DFT results

hafnium titanium niobium nitride (HfTiNbN<sub>3</sub>) (I4mm) / SG4 / E<sub>form</sub> -1.6 eV per atom
In3GaS4 (R3m), on the lattice of In3GaSe4 / MACE-MPA-0+D3(BJ) (machine-learned potential) (remark: without LO-TO splitting) / ω<sub>max</sub>(Γ) 280 1/cm
cobalt zinc germanide (Co<sub>2</sub>ZnGe<sub>2</sub>) (P-3m1) / r2SCAN / ρ 8.264 g/cm³ / average nearest-neighbor distance ⟨d<sub>NN</sub>⟩ 2.370 Å / length of lattice vector a 4.012 Å / unit-cell parameter c 4.734 Å / average distance from the Zn site to its 6 nearest neighbors 2.443 Å
wurtzite InP (P63mc), -1.5% biaxial strain in the (10-10) plane / Vashishta (force field) / energy difference ΔE with respect to the unstrained lattice 4.112 meV per atom / average of the two in-plane principal stresses (tension taken as positive) -1.626 GPa
scandium lithium selenide (ScLiSe<sub>2</sub>) (R3m) / PBEsol / E<sub>form</sub> -1.6 eV per atom
Ta3Ir4Cu (Pmmm) / PBEsol (remark: without LO-TO splitting) / ω<sub>max</sub>(Γ) 198 1/cm
CaCoAuGe2 (F222) / MS1 / calculated VBM–CBM gap 0.0 eV
yttrium indium aluminum nitride (YIn<sub>2</sub>AlN<sub>4</sub>) (Cmmm) / SevenNet-0 (machine-learned potential) (remark: without LO-TO splitting) / ω<sub>max</sub>(Γ) 575 1/cm
ordered Mg<sub>0.5</sub>Hg<sub>0.5</sub>S (Pmc2<sub>1</sub>) / PBEsol / average volume per atom 24 Å³/atom
intermetallic Ca<sub>2</sub>Ag<sub>6</sub>AlGa<sub>3</sub> (P-6m2) / PBEsol / average volume per atom 19 Å³/atom
Cu7Al (Fm-3m) / PET-OMat-S (machine-learned potential) / average volume per atom 12 Å³/atom
BGa<sub>3</sub>P<sub>4</sub> (P-4m2) / PET-MAD-S 1.6+D3(BJ) (machine-learned potential) / lowest q = 0 optical phonon frequency ν<sub>opt</sub> (minus sign if imaginary) 96.63 1/cm